[SevenNet-l3i5 (machine-learned potential)] Ca5Ir3S9O3 [P-62m] (remark: doubtful: the cell and its end members may not have kept one structure): ΔE_mix vs. P-62m Ca5Ir3O12 and P-62m Ca5Ir3S12 = 217.8 meV atom⁻¹